Simulation summary

At the r2SCAN level, orthorhombic LiSrGe₂ [Pnma] shows an imaginary part of the dielectric constant due to interband transitions at 0.5 eV of 8.3, an imaginary part of the dielectric constant due to interband transitions at 0.75 eV of 5.3, an imaginary part of the dielectric constant due to interband transitions at 1 eV of 4.1, an imaginary part of the dielectric constant due to interband transitions at 1.25 eV of 4.0, an imaginary part of the dielectric constant due to interband transitions at 1.5 eV of 6.6 and an imaginary part of the dielectric constant due to interband transitions at 2 eV of 11.
According to r2SCAN, hexagonal La₃NiSn₃Ge₂ [P6̄2m] has an imaginary part of the dielectric constant due to interband transitions at 3 eV of 16 and an imaginary part of the dielectric constant due to interband transitions at 5 eV of 8.1.
According to r2SCAN, tetragonal SrPtN [P4₂/mmc] has an imaginary part of the dielectric constant due to interband transitions at 3 eV of 3.5 and an imaginary part of the dielectric constant due to interband transitions at 5 eV of 3.8.
According to r2SCAN, trigonal Ca₃Pd₉B₂Bi [P3̄m1] has an imaginary part of the dielectric constant due to interband transitions at 0.5 eV of 76, an imaginary part of the dielectric constant due to interband transitions at 0.75 eV of 61, an imaginary part of the dielectric constant due to interband transitions at 1 eV of 41, an imaginary part of the dielectric constant due to interband transitions at 1.25 eV of 30, an imaginary part of the dielectric constant due to interband transitions at 1.5 eV of 22 and an imaginary part of the dielectric constant due to interband transitions at 2 eV of 16.
At the r2SCAN level, hexagonal SrCu₆Ga₄ [P6̄m2] shows an imaginary part of the dielectric constant due to interband transitions at 0.5 eV of 111, an imaginary part of the dielectric constant due to interband transitions at 0.75 eV of 64, an imaginary part of the dielectric constant due to interband transitions at 1 eV of 43, an imaginary part of the dielectric constant due to interband transitions at 1.25 eV of 28, an imaginary part of the dielectric constant due to interband transitions at 1.5 eV of 18 and an imaginary part of the dielectric constant due to interband transitions at 2 eV of 12.
According to r2SCAN, cubic NbCo₄Cu [F4̄3m] has an imaginary part of the dielectric constant due to interband transitions at 3 eV of 20 and an imaginary part of the dielectric constant due to interband transitions at 5 eV of 9.2.
According to r2SCAN, monoclinic CuAg₈In₂ [C2/m] has an imaginary part of the dielectric constant due to interband transitions at 0.5 eV of 87, an imaginary part of the dielectric constant due to interband transitions at 0.75 eV of 44, an imaginary part of the dielectric constant due to interband transitions at 1 eV of 26, an imaginary part of the dielectric constant due to interband transitions at 1.25 eV of 14, an imaginary part of the dielectric constant due to interband transitions at 1.5 eV of 9.0 and an imaginary part of the dielectric constant due to interband transitions at 2 eV of 8.5.
According to r2SCAN, tetragonal Sr₂Pd₄As₃P [P4̄m2] has an imaginary part of the dielectric constant due to interband transitions at 3 eV of 4.1 and an imaginary part of the dielectric constant due to interband transitions at 5 eV of 6.1.
At the r2SCAN level, orthorhombic Pd₂RhGe [Fmmm] shows an imaginary part of the dielectric constant due to interband transitions at 3 eV of 14 and an imaginary part of the dielectric constant due to interband transitions at 5 eV of 7.5.
At the r2SCAN level, PdPt8Cu2 [C2/m] shows an imaginary part of the dielectric constant due to interband transitions at 3 eV of 11 and an imaginary part of the dielectric constant due to interband transitions at 5 eV of 4.7.
According to r2SCAN, Ti3GaCN [P-3m1] has an imaginary part of the dielectric constant due to interband transitions at 0.5 eV of 59, an imaginary part of the dielectric constant due to interband transitions at 0.75 eV of 42, an imaginary part of the dielectric constant due to interband transitions at 1 eV of 36, an imaginary part of the dielectric constant due to interband transitions at 1.25 eV of 31, an imaginary part of the dielectric constant due to interband transitions at 1.5 eV of 27 and an imaginary part of the dielectric constant due to interband transitions at 2 eV of 21.
According to r2SCAN, orthorhombic LaAu₂In₄ [Pnma] has an imaginary part of the dielectric constant due to interband transitions at 0.5 eV of 74, an imaginary part of the dielectric constant due to interband transitions at 0.75 eV of 50, an imaginary part of the dielectric constant due to interband transitions at 1 eV of 43, an imaginary part of the dielectric constant due to interband transitions at 1.25 eV of 37, an imaginary part of the dielectric constant due to interband transitions at 1.5 eV of 35 and an imaginary part of the dielectric constant due to interband transitions at 2 eV of 29.